Calculated properties

[r2SCAN ΔSCF] amorphous InGaZnO4 (cooled at 270 K/ps), Zn atom (neighbours O at 1.88, 1.95, 2.02 and 2.17 Å; nearest metal Ga at 2.83 Å), defect-free, quenched sample 1 (remark: not checked against measurements; a learned potential made the glass): Zn 2p core-level shift (CLS) from the mean Zn binding energy in the pristine film = 0.16 eV
[HSE06 ΔSCF on r2SCAN geometries] ZnO, defect pair of substitutional sulfur on the oxygen site and the hydrogen interstitial, charge +1, atom: Zn with 3 O at 1.88 to 2.39 Å, 1 S at 2.22 Å and 2 Zn at 2.71 to 2.72 Å, 2.2 Å from the defect (remark: such values missed their lab check, which had only other elements): Zn 2p binding energy shift with respect to the pristine bulk = 1.35 eV
[r2SCAN ΔSCF] amorphous In-Ga-Zn oxide (In:Ga:Zn = 1:3:6), Zn atom (with a share of the trapped electrons; neighbours O at 1.90, 1.95 and 2.03 Å; nearest metal Zn at 2.58 Å; 2.61 Å from the defect) at an O vacancy holding one H (charge -1; as H on metal; the missing O was bonded to 2 Ga and 2 Zn; nearest metals Ga at 1.8 Å, Ga at 2.2 Å, Zn at 2.4 Å, Zn at 2.6 Å and Zn at 2.9 Å) (remark: not checked against measurements; a learned potential made the glass; metals trap two of the electrons, and in HSE06 such forms are almost never as stable as charge +1; without the cell's charged background, about 0.2 eV higher per unit of positive charge): Zn 2p core-level shift (CLS) from the mean Zn binding energy in the pristine film = -0.15 eV
[LAK ΔSCF on r2SCAN geometries] amorphous ternary oxide containing indium and zinc in a mole ratio of 1 to 3, Zn atom (neighbours O at 2.04, 2.04, 2.07 and 2.08 Å; H at 1.68 Å; nearest metal Zn at 2.72 Å; 1.68 Å from the defect) at interstitial H (charge -1; as H on metal; nearest metals Zn at 1.7 Å, Zn at 1.7 Å, Zn at 2.6 Å, In at 3.0 Å and Zn at 3.1 Å) (remark: not checked against measurements; a learned potential made the glass; usually not the lowest form at this charge; includes a lasting rearrangement of the glass; without the cell's charged background, about 0.2 eV higher per unit of positive charge): Zn 2p core-level shift (CLS) from the mean Zn binding energy in the pristine film = -0.30 eV
[LAK ΔSCF on r2SCAN geometries] amorphous oxide with a metal composition of In:Ga:Zn = 1:1:2, Zn atom (neighbours O at 1.88, 1.88 and 2.09 Å; H at 1.72 Å; nearest metal In at 2.90 Å; 1.72 Å from the defect) at an O vacancy holding two H (charge +2; as one H on metal and a hydroxyl; the missing O was bonded to 3 In and 1 Zn; nearest metals Zn at 1.9 Å, In at 2.0 Å, In at 2.3 Å, In at 2.9 Å and Zn at 3.7 Å) (remark: not checked against measurements; a learned potential made the glass; without the cell's charged background, about 0.2 eV higher per unit of positive charge): Zn 2p core-level shift (CLS) from the mean Zn binding energy in the pristine film = 0.57 eV
[HSE06 ΔSCF on r2SCAN geometries] amorphous ternary oxide containing gallium and zinc in a mole ratio of 5 to 1, Zn atom (neighbours O at 1.92, 1.94, 2.03 and 2.08 Å; nearest metal Ga at 3.07 Å), defect-free, quenched sample 2 (remark: not checked against measurements; a learned potential made the glass): Zn 2p core-level shift (CLS) from the mean Zn binding energy in the pristine film = -0.13 eV
[r2SCAN ΔSCF] Si, defect pair of carbon at a substitutional site and zinc at a substitutional site, charge -2, atom: Zn with 1 C at 2.17 Å and 3 Si at 2.41 to 2.42 Å, part of the defect (remark: such values missed their lab check, which had only other elements; one k-point can split like atoms by about 0.3 eV): Zn 2p BE shift referenced to the zinc-on-silicon defect with charge -2 = 0.15 eV, initial-state contribution to the Zn 2p core-level shift relative to substitutional Zn on the Si site in charge state -2 = -0.24 eV, final-state component of the Zn 2p CLS (vs. Zn_Si with q = -2) = 0.39 eV
[LAK ΔSCF on r2SCAN geometries] amorphous oxide with a metal composition of In:Ga:Zn = 1:3:2, Zn atom (neighbours O at 2.01, 2.02, 2.07, 2.13 and 2.25 Å; nearest metal Zn at 2.68 Å), defect-free, quenched sample 4 (remark: not checked against measurements; a learned potential made the glass): Zn 2p core-level shift (CLS) from the mean Zn binding energy in the pristine film = -0.19 eV
[r2SCAN ΔSCF] amorphous ternary oxide containing indium and zinc in a mole ratio of 1 to 5, Zn atom (neighbours O at 1.95, 1.97 and 2.15 Å; H at 1.61 Å; nearest metal Zn at 2.68 Å; 1.61 Å from the defect) at interstitial H (charge -1; as H on metal; nearest metals Zn at 1.6 Å, Zn at 1.7 Å, Zn at 2.7 Å, Zn at 2.8 Å and In at 2.8 Å) (remark: not checked against measurements; a learned potential made the glass; usually not the lowest form at this charge; without the cell's charged background, about 0.2 eV higher per unit of positive charge): Zn 2p core-level shift (CLS) from the mean Zn binding energy in the pristine film = 0.15 eV
[PBEsol ΔSCF on HSE06 geometries] amorphous InGaZn4O7 with an amorphous Al2O3 overlayer, Zn atom (bonded to 3 O at 1.97 to 2.09 Å and 1 C at 2.04 Å; bonded to the added C; 3.8 Å into the amorphous InGaZn4O7 from the interface) at C on O's site with added H (charge 0; spin moment 1 μB; 1.4 Å into the amorphous InGaZn4O7 from the interface) in a stack (remark: atoms' shifts narrowly missed their lab check; one small model of the interface; the mean of any spin-split line; includes a wider rearrangement of the stack; a lower structure may be missing): Zn 2p BE shift (reference: mean peak position inside the amorphous InGaZn4O7, defect absent) = -0.10 eV
[LAK ΔSCF on r2SCAN geometries] amorphous oxide with a metal composition of In:Ga:Zn = 4:2:3, Zn atom (neighbours O at 1.85, 1.90 and 1.95 Å; nearest metal Zn at 3.03 Å; 2.69 Å from the defect) at an O vacancy (charge +2; the missing O was bonded to 2 In, 1 Ga and 1 Zn; nearest metals Ga at 2.1 Å, In at 2.4 Å, In at 2.5 Å, Zn at 2.7 Å and In at 3.0 Å) (remark: not checked against measurements; a learned potential made the glass; without the cell's charged background, about 0.2 eV higher per unit of positive charge): Zn 2p core-level shift (CLS) from the mean Zn binding energy in the pristine film = 0.48 eV
[r2SCAN ΔSCF] amorphous ternary oxide containing gallium and zinc in a mole ratio of 1 to 5, Zn atom (neighbours O at 1.87, 1.94, 2.00 and 2.07 Å; nearest metal Zn at 3.02 Å; 2.45 Å from the defect) at interstitial H (charge +1; as a hydroxyl; nearest metals Zn at 2.3 Å, Zn at 2.4 Å, Zn at 2.5 Å, Zn at 2.7 Å and Zn at 3.0 Å) (remark: not checked against measurements; a learned potential made the glass; without the cell's charged background, about 0.2 eV higher per unit of positive charge): Zn 2p core-level shift (CLS) from the mean Zn binding energy in the pristine film = -0.14 eV